formula  symmetry  case  theory  remark  result
3C-silicon carbide  F-43m, No. 216  Ag dopant on a Si site, net spin 3 μB at charge 0 and 2 μB at charge -1  HISS  the spin is unsure; such barriers missed their lab check, and real ones can be far lower  ΔEb for e⁻ capture (Marcus), initial charge state 0 0.27 eV; Marcus hole-capture barrier, q = -1 2.35 eV
isolated W adatom on Au(111) under 1.5% biaxial tensile strain  -  -  transition-state theory on r2SCAN+rVV10  not checked against measurements; the adatom is metastable, as it's lower once it enters or rearranges the surface; a lower route may have been missed; the prefactor is assumed, and may be tenfold off  rate per path of the adatom exchange mechanism with a surface-layer atom at 25 °C 3.2e+08 s⁻¹; rate per path of the adatom exchange mechanism with a surface-layer atom at 100 °C 1.9e+09 s⁻¹; rate per path of the adatom exchange mechanism with a surface-layer atom at 250 °C 1.5e+10 s⁻¹; rate per path of the adatom exchange mechanism with a surface-layer atom at 400 °C 4.6e+10 s⁻¹
first intermediate in the aqueous cleavage of the Si-Si bond of Si(OH)3-Si(SiH3)(GeH3)2 (a cluster model of SiGe) by OH⁻  -  3 further explicit waters, etchant at 1 mol/L, associative path; at this point: adduct  ωB97M-V/SMD//B3LYP-D4  -  Wiberg index of the scissile Si–Si bond to the leaving group 0.79; intrinsic atomic orbital (IAO) charge on the Si center 1.59 e; IAO charge on the leaving Si -0.21 e
hydroxylated alpha-phase Al2O3 (0001) with 15.3 × 10¹⁴ bridging OH groups per cm²  -  C atom (in a molecule with no bond to the surface; bonded to 3 H and Si; one of 3 alike) of intact adsorbed SiMe3(NEt2), coverage 0.73 per nm²  HSE06 ΔSCF on r2SCAN+rVV10 geometries  not checked against measurements  core-level C 1s binding-energy shift (relative to C bonded to 3 H and Si in gaseous SiMe3(NEt2)) -0.60 eV
wurtzite gallium nitride  -  complex formed by an As dopant on a N site and a B dopant on a Ga site, charge +1, spin 1/2, about Cs symmetry, nucleus: N with 4 Ga at 1.93 to 1.96 Å, 3.38 Å from the atom with the most spin, mean of 2 alike  HSE06  -  integrated p spin density inside the atomic PAW sphere 0.025 electrons
Al(CH3)2Cl* → Al(CH3)2* + Cl* on O-precovered, Al-terminated RuAl(100) (16.7 O/nm²)  -  1.07 nm² cell  harmonic transition-state theory on rev-vdW-DF2  this method missed its lab check on clean surfaces' barriers; the surface itself rearranges; the layer rearranges into a lower form than its reference; it may split as it lands; the layer has a lower arrangement that the search missed; counts from the reactant's rearranged layer; may be too fast, as any rise to the separated fragments isn't counted  log10(kf/s⁻¹) at 200 °C 10.2; log10(kf/s⁻¹) at 300 °C 10.6; log10(kf/s⁻¹) at 400 °C 10.9
bare AlN(10-10) surface  -  Si atom (in C2H8NSi; bonded to 2 H and N, and to N of the surface) of reacted SiH3(NMe2) (split into C2H8NSi (on Al and N) and H (on Al)), coverage 1.08 per nm²  r2SCAN on r2SCAN+rVV10 geometries  other products may be lower  Bader charge on Si in the ground state 2.81 e; Bader charge on core-ionised Si, counting the hole's positive charge 2.28 e; Bader electrons gained by the adsorbate upon core-hole creation (overestimates the charge transfer) 0.45
m-zirconia  -  complex formed by a Nb dopant on a Zr site and an interstitial F atom, charge +1, spin 1/2, about C1 symmetry, nucleus: Zr with 7 O at 2.05 to 2.28 Å, 4.27 Å from the atom with the most spin  PBEsol on HSE06 geometries  a lower, rearranged state exists; the isotropic part lacks core polarization  b(⁹¹Zr) (axial hf coupling, A∥ = a + 2b) -3.41 MHz
SiH(N(CH3)2)3(g) + AlCl3(g) → SiCl(N(CH3)2)3(g) + AlHCl2(g)  -  -  transition-state theory with Eckart tunneling on PBE0-D3(BJ)//ωB97X-D3(BJ)  not checked against measurements; the pair may be trapped as a complex  log₁₀[k∞(100 °C)/(cm³ molec⁻¹ s⁻¹)] -17.7; log₁₀[k∞(200 °C)/(cm³ molec⁻¹ s⁻¹)] -17.3; log₁₀[k∞(300 °C)/(cm³ molec⁻¹ s⁻¹)] -17.0; log₁₀[k∞(400 °C)/(cm³ molec⁻¹ s⁻¹)] -16.8
h-boron nitride  -  complex formed by antisite B on the N sublattice and an interstitial H atom, at the measured lattice, charge 0, Cs symmetry  r²SCAN  -  shortest H–B bond length at the defect 1.233 angstrom; net μ_spin 1 μ_B
vacant O site near the interface of SiO2 on 4H-SiC (0001) and (000-1)  -  3.5 Å into the amorphous SiO2 from interface 1, the Si face, (0001), of 4H-SiC against SiO2, total charge 0, reaction: Si-Si + a free H atom → Si• + H-Si, or a bridge of H  HISS  one path at one site in one model; the products have a lower arrangement; not checked against measurements  relative energy of the final state, neutral site plus free H atom as reference -1.82 eV
Sc(N(CH3)2)3(g) + CH3(g) → Sc(CH3NCH2)(N(CH3)2)2(g) + CH4(g)  -  -  transition-state theory with Eckart tunneling on ωB97M-V//ωB97X-D3(BJ)  not checked against measurements  log10 per-collision reaction probability (HPL, 100 °C) -5.3; log10 per-collision reaction probability (HPL, 200 °C) -5.0; log10 per-collision reaction probability (HPL, 300 °C) -4.8; log10 per-collision reaction probability (HPL, 400 °C) -4.7